DFT results

r2SCAN meta-GGA predicts that Sn3InTi12 in Pmmm, orthorhombic has a mean net atomic charge of Ti from Bader analysis of 0.59 e, a mean net atomic charge of In from Bader analysis of -1.67 e and a mean net atomic charge of Sn from Bader analysis of -1.81 e.
r2SCAN+rVV10 gives LiK2P in Cmcm, orthorhombic a mean net atomic charge of K from Bader analysis of 0.72 e, a mean net atomic charge of Li from Bader analysis of 0.84 e and a mean net atomic charge of P from Bader analysis of -2.28 e.
r2SCAN meta-GGA gives MgCoZn12 in C2/m a mean net atomic charge of Mg from Bader analysis of 1.56 e, a mean net atomic charge of Co from Bader analysis of -0.66 e and a mean net atomic charge of Zn from Bader analysis of -0.07 e.
r2SCAN meta-GGA predicts that AlGa2ZnLa in I-4m2, tetragonal has a mean net atomic charge of La from Bader analysis of 1.42 e, a mean net atomic charge of Zn from Bader analysis of -0.21 e, a mean net atomic charge of Ga from Bader analysis of -1.15 e and a mean net atomic charge of Al from Bader analysis of 1.10 e.
r2SCAN meta-GGA predicts that OsMg2H4 in Cmcm, orthorhombic has a mean net atomic charge of Mg from Bader analysis of 1.65 e, a mean net atomic charge of Os from Bader analysis of -1.18 e and a mean net atomic charge of H from Bader analysis of -0.53 e.
r2SCAN+rVV10 gives Cs5As2At in I4/mcm, tetragonal a mean net atomic charge of Cs from Bader analysis of 0.68 e, a mean net atomic charge of As from Bader analysis of -1.30 e and a mean net atomic charge of At from Bader analysis of -0.80 e.
r2SCAN meta-GGA gives MgEuGe in Pnma, orthorhombic a mean net atomic charge of Eu from Bader analysis of 1.19 e, a mean net atomic charge of Mg from Bader analysis of 1.44 e and a mean net atomic charge of Ge from Bader analysis of -2.63 e.
r2SCAN meta-GGA gives Y2HfCu4Ge4 in Immm a mean net atomic charge of Y from Bader analysis of 1.65 e, a mean net atomic charge of Hf from Bader analysis of 1.57 e, a mean net atomic charge of Cu from Bader analysis of -0.24 e and a mean net atomic charge of Ge from Bader analysis of -0.97 e.
r2SCAN+rVV10 predicts that Pd2Sr2Ba in Cmc2_1, orthorhombic has a mean net atomic charge of Ba from Bader analysis of 0.90 e, a mean net atomic charge of Sr from Bader analysis of 0.95 e and a mean net atomic charge of Pd from Bader analysis of -1.40 e.
r2SCAN+rVV10 gives U2CeCs2Se6 in C2/m, monoclinic a mean net atomic charge of Cs from Bader analysis of 0.80 e, a mean net atomic charge of Ce from Bader analysis of 1.80 e, a mean net atomic charge of U from Bader analysis of 1.93 e and a mean net atomic charge of Se from Bader analysis of -1.21 e.
r2SCAN meta-GGA predicts that HfIr2Si in Cmcm, orthorhombic has a mean net atomic charge of Ir from Bader analysis of -1.37 e, a mean net atomic charge of Hf from Bader analysis of 1.86 e and a mean net atomic charge of Si from Bader analysis of 0.87 e.
r2SCAN meta-GGA predicts that PdHgP2O7 in C2/c, monoclinic has a mean net atomic charge of Hg from Bader analysis of 1.25 e, a mean net atomic charge of Pd from Bader analysis of 1.04 e, a mean net atomic charge of P from Bader analysis of 3.86 e and a mean net atomic charge of O from Bader analysis of -1.43 e.
r2SCAN+rVV10 gives ordered Sr0.5Ca0.5Po in R-3m, rhombohedral a mean net atomic charge of Sr from Bader analysis of 1.45 e, a mean net atomic charge of Ca from Bader analysis of 1.46 e and a mean net atomic charge of Po from Bader analysis of -1.46 e.
r2SCAN+U+rVV10 predicts that Ni2Se2O7 in Cm, monoclinic has a mean net atomic charge of Ni from Bader analysis of 1.40 e, a mean net atomic charge of Se from Bader analysis of 2.51 e and a mean net atomic charge of O from Bader analysis of -1.12 e.
r2SCAN+rVV10 gives AgRa2Cl6 in P2_1/c, monoclinic a mean net atomic charge of Ag from Bader analysis of 0.81 e, a mean net atomic charge of Ra from Bader analysis of 1.66 e and a mean net atomic charge of Cl from Bader analysis of -0.69 e.
r2SCAN meta-GGA predicts that AlCr4Nb in F-43m, cubic has a mean net atomic charge of Nb from Bader analysis of 0.67 e, a mean net atomic charge of Cr from Bader analysis of -0.41 e and a mean net atomic charge of Al from Bader analysis of 0.98 e.
r2SCAN meta-GGA gives Ti5Rh3 in P4/mmm a mean net atomic charge of Ti from Bader analysis of 1.00 e and a mean net atomic charge of Rh from Bader analysis of -1.56 e.
r2SCAN+rVV10 gives AgHBr in Fmmm, orthorhombic a mean net atomic charge of Ag from Bader analysis of 0.43 e, a mean net atomic charge of H from Bader analysis of -0.01 e and a mean net atomic charge of Br from Bader analysis of -0.43 e.
r2SCAN+rVV10 gives Cs3O in P63/mcm a mean net atomic charge of Cs from Bader analysis of 0.52 e and a mean net atomic charge of O from Bader analysis of -1.44 e.
r2SCAN meta-GGA gives Pd4GaAl3 in R-3m a mean net atomic charge of Pd from Bader analysis of -1.49 e, a mean net atomic charge of Ga from Bader analysis of 0.50 e and a mean net atomic charge of Al from Bader analysis of 1.83 e.
r2SCAN meta-GGA gives Nb12Li7O24 in P-1, triclinic a mean net atomic charge of Li from Bader analysis of 0.91 e, a mean net atomic charge of Nb from Bader analysis of 2.00 e and a mean net atomic charge of O from Bader analysis of -1.26 e.
r2SCAN meta-GGA predicts that CuNi4 in I4/m, tetragonal has a mean net atomic charge of Ni from Bader analysis of -0.01 e and a mean net atomic charge of Cu from Bader analysis of 0.02 e.
r2SCAN meta-GGA predicts that Au6RhZr2 in C2/m, monoclinic has a mean net atomic charge of Zr from Bader analysis of 1.84 e, a mean net atomic charge of Rh from Bader analysis of -0.58 e and a mean net atomic charge of Au from Bader analysis of -0.52 e.
r2SCAN+U gives CoFrF4 in P-1, triclinic a mean net atomic charge of Fr from Bader analysis of 0.96 e, a mean net atomic charge of Co from Bader analysis of 1.96 e and a mean net atomic charge of F from Bader analysis of -0.73 e.
r2SCAN+rVV10 predicts that Pd2RhTe6 in P-31m has a mean net atomic charge of Pd from Bader analysis of -0.17 e, a mean net atomic charge of Rh from Bader analysis of -0.20 e and a mean net atomic charge of Te from Bader analysis of 0.09 e.
r2SCAN meta-GGA predicts that Ag5Au3S4 in P1 has a mean net atomic charge of Ag from Bader analysis of 0.42 e, a mean net atomic charge of Au from Bader analysis of 0.06 e and a mean net atomic charge of S from Bader analysis of -0.58 e.
r2SCAN meta-GGA gives AlZnHf in P-6m2, hexagonal a mean net atomic charge of Hf from Bader analysis of 1.17 e, a mean net atomic charge of Zn from Bader analysis of -1.51 e and a mean net atomic charge of Al from Bader analysis of 0.34 e.
r2SCAN meta-GGA gives Ag3BaAs2 in C2/m, monoclinic a mean net atomic charge of Ba from Bader analysis of 1.33 e, a mean net atomic charge of Ag from Bader analysis of 0.04 e and a mean net atomic charge of As from Bader analysis of -0.73 e.
r2SCAN meta-GGA gives Ni14TaSi in P4/mmm, tetragonal a mean net atomic charge of Ta from Bader analysis of 1.32 e, a mean net atomic charge of Ni from Bader analysis of -0.12 e and a mean net atomic charge of Si from Bader analysis of 0.41 e.
r2SCAN meta-GGA predicts that Ni2YB2 in C2/c, monoclinic has a mean net atomic charge of Y from Bader analysis of 1.77 e, a mean net atomic charge of Ni from Bader analysis of -0.33 e and a mean net atomic charge of B from Bader analysis of -0.55 e.
r2SCAN+rVV10 predicts that C6H24F2N12O10P2 in P1, triclinic has a mean net atomic charge of C from Bader analysis of 1.93 e, a mean net atomic charge of H from Bader analysis of 0.53 e, a mean net atomic charge of P from Bader analysis of 3.86 e, a mean net atomic charge of O from Bader analysis of -1.43 e, a mean net atomic charge of N from Bader analysis of -1.33 e and a mean net atomic charge of F from Bader analysis of -0.85 e.
r2SCAN+rVV10 gives ordered MoTe0.5Se1.5 in P3m1, trigonal a mean net atomic charge of Mo from Bader analysis of 0.97 e, a mean net atomic charge of Te from Bader analysis of -0.29 e and a mean net atomic charge of Se from Bader analysis of -0.55 e.